Computed values

DFT-r2SCAN run on Σ37 (743)[-111] symmetric tilt grain boundary in fcc Rh finished: shortest Rh-Rh distance = 2.48 Å